Within SCAN+rVV10, ordered Mg0.75Zn0.25O (Cmmm) (ε_biax = -2% in the (001) plane) is found to have an E(ε) − E(0) of 9.924 meV per atom and an avg. in-plane stress (+ = tension) of -8.607 GPa.
Ni8Sn (I4/mmm) (ε_biax = -1.5% in the (001) plane) was studied in r2SCAN, where its mean density of states in a window of roughly ±0.2 eV centred on E_F equals 1.045 states/eV per atom, its near-E_F spin polarization equals -64.16 %, its largest atomic spin magnetic moment equals 0.622 μB, its E(ε) − E(0) equals 4.119 meV per atom and its avg. in-plane stress (+ = tension) equals -4.040 GPa.